First-principles data

[the study of adsorption in HSE06+D4 (starting from r2SCAN's structures)] rhombohedral LaFeO3(10-14) slab (space group R-3c): OH adsorption energy (HSE06+D4) = 0.62 eV
[the study of adsorption in HSE06+D4 (starting from r2SCAN's structures)] BaTa2V2O11(0001) slab (space group R-3m): OH adsorption energy (HSE06+D4) = 2.29 eV